First-principles data

HSE gives Cl substituting for S ($\mathrm{Cl_{S}}$) (next to 2 Ac, 1 La and 3 Rb) in Rb$_{2}$AcLaS$_{4}$ [P2/m] (1/16 substitution) a calculated width of the largest electronic gap close to E$_{F}$ of 3.496 eV and a calculated energy separation between the highest filled and lowest empty states of 0.000 eV.